Task: estimate the HSE12s result for SnHf2Mg [P4/mmm, No. 123].
Answer: calculated band gap 0.00 eV

Q: What does r2SCAN meta-GGA give for Bi2CaS2O2 [Cm, No. 8]?
A: The static permittivity is 21.8.

Q: What does rVV10 give for Hf5InN4 [Pm]?
A: The density of states within about 0.4 eV of the Fermi level is 0.309 states/eV per atom, the shear modulus (Hill average) is 93.32 GPa, the Young's modulus (Hill average) is 234.2 GPa, the highest zone-centre vibration of the computed cell is 532.3 cm⁻¹, the energy of mixing from In3N2 and Hf3N2 in the R-3m structure is -68.91 meV/atom and the Poisson's ratio (Hill average) is 0.255.

Q: What does r2SCAN meta-GGA give for CuYOSe [P4/nmm, No. 129] (remark: without LO-TO splitting)?
A: The top optical phonon is 529 cm⁻¹.

Q: What does DFT (PBEsol) give for LuAs2P [Pm, No. 6] (on the lattice of LaAs2P)?
A: The calculated band gap is 0.00 eV.

Task: estimate the PET-OMAD-S (machine-learned potential) result for stannite-type SnZnCu2Se4 (-1% biaxial strain in the (110) plane).
Answer: lowest optical phonon at the zone centre (negative if imaginary) 57.25 cm⁻¹

Q: What does DFT-LDA give for GaLiBe2Se4 [I-42m, No. 121]?
A: The hole mass (harmonic mean over directions) is 0.398 m_e.

Task: estimate the PBEsol+D3(BJ) result for GeF4 [I-43m] (at 2 GPa).
Answer: calculated smallest direct gap 4.937 eV